Q: What does r²SCAN give for NiAlGe (F-43m)?
A: The bulk elastic modulus is 137 GPa.

Q: What does the study of adsorption in HSE06 (starting from r2SCAN's structures) give for the (0001) surface of V3Cd4C2 (R-3m)?
A: The O adsorption energy (HSE06) is 1.81 eV.

Task: estimate the r²SCAN result for Ti6MnCu4Cd2 (I4/mmm).
Answer: mass density 6.90 g/cm³, energy above the lowest-energy combination of other phases 37 meV atom⁻¹, E_coh per atom 3.87 eV atom⁻¹ and total DOS at the Fermi energy 0.51 per eV per atom

Q: What does r²SCAN give for As3S4Cl (Pmn21)?
A: The calculated VBM–CBM gap is 2.59 eV.